According to r2SCAN meta-GGA, orthorhombic AlTaO4 in Cmc21 (sheared by +4.5% between the [001] and [010] axes) has a mean distance to the nearest neighbour of 1.835 Å, a shortest distance from Al to its first shell of neighbours of 1.781 Å and a longest distance from Al to its first shell of neighbours of 1.965 Å.
At the DFT (PBEsol) level, a freestanding sheet of ordered Hf0.5Ti0.5Se0.5S0.5Te shows a mean distance to the nearest neighbour of 2.593 Å, a height between the outermost atoms of 3.784 Å, a lattice constant a of 7.198 Å, a lattice constant b of 12.62 Å and a mean distance from the Ti site to its 6 nearest neighbours of 2.592 Å.
According to DFT-LDA, rhombohedral CaHfO2F2 in R3m (-2.4% strain along [11-20], no Poisson relaxation) has a mean distance to the nearest neighbour of 2.108 Å, a shortest distance from O to its first shell of neighbours of 1.950 Å and a longest distance from O to its first shell of neighbours of 2.635 Å.
According to DFT (PBEsol), monoclinic Si2GeO6 in C2 (biaxially strained by +3.6% in the (001) plane, cell otherwise fixed) has a mean distance to the nearest neighbour of 1.651 Å, a shortest distance from Ge to its first shell of neighbours of 1.760 Å and a longest distance from Ge to its first shell of neighbours of 1.760 Å.